DFT results

[G0W0@r2SCAN] ZnGaIO6 (space group P312, No. 149): bandgap calculated with G0W0 = 1.91 eV
[G0W0@r2SCAN] AlGeAsO6 (space group P42nm): bandgap calculated with G0W0 = 4.86 eV
[G0W0@r2SCAN] Ba2O(N3)F (space group C2/c, No. 15): bandgap calculated with G0W0 = 6.17 eV
[G0W0@r2SCAN] GeSi7C8 (space group F-43m, No. 216): bandgap calculated with G0W0 = 2.63 eV
[G0W0@r2SCAN] Ba2SrBeO4 (space group C2/c, No. 15): bandgap calculated with G0W0 = 4.87 eV
[G0W0@r2SCAN] ZnGe4(AsO4)6 (space group R-3, No. 148): bandgap calculated with G0W0 = 5.73 eV
[G0W0@r2SCAN] HgSCl (space group P-3m1, No. 164): bandgap calculated with G0W0 = 1.82 eV
[G0W0@r2SCAN] NaGaTi2O6 (space group Cmcm, No. 63): bandgap calculated with G0W0 = 5.39 eV
[G0W0@r2SCAN] Li2(NH3)2AsH (space group P1): bandgap calculated with G0W0 = 3.87 eV
[G0W0@r2SCAN] Nb5V7O30 (space group Pm, No. 6): bandgap calculated with G0W0 = 3.11 eV
[G0W0@r2SCAN] GaAsO4 (space group P21/c): bandgap calculated with G0W0 = 5.64 eV
[G0W0@r2SCAN] Na6Ca(SO4)4 (space group P-1, No. 2): bandgap calculated with G0W0 = 9.33 eV
[G0W0@r2SCAN] KNa5Ba3O6 (space group P2_1/m, No. 11): bandgap calculated with G0W0 = 4.80 eV
[G0W0@r2SCAN] Ca3GeO4(O2) (space group Pnma, No. 62): bandgap calculated with G0W0 = 6.07 eV
[G0W0@r2SCAN] V2W2MoO14 (space group Pmmn, No. 59): bandgap calculated with G0W0 = 1.84 eV
[G0W0@r2SCAN] PKU-5 (Al4B6O15): bandgap calculated with G0W0 = 9.43 eV
[G0W0@r2SCAN] YSiTe3 (space group R-3): bandgap calculated with G0W0 = 2.04 eV
[G0W0@r2SCAN] RbK2Ta(O2)4 (space group I-42m, No. 121): bandgap calculated with G0W0 = 6.84 eV
[G0W0@r2SCAN] YScRh2Te2 (space group I-42d): bandgap calculated with G0W0 = 0.77 eV
[G0W0@r2SCAN] Pb4Zr3TiO12 (space group Pm, No. 6): bandgap calculated with G0W0 = 4.20 eV
[G0W0@r2SCAN] AlB3O6 (space group C2/m, No. 12): bandgap calculated with G0W0 = 8.86 eV
[G0W0@r2SCAN] SrTh2(CN2)2N2 (space group R-3m, No. 166): bandgap calculated with G0W0 = 3.06 eV
[G0W0@r2SCAN] KNa3Ba2O4 (space group P2_1/m, No. 11): bandgap calculated with G0W0 = 4.70 eV
[G0W0@r2SCAN] KSi (space group I41/acd): bandgap calculated with G0W0 = 2.21 eV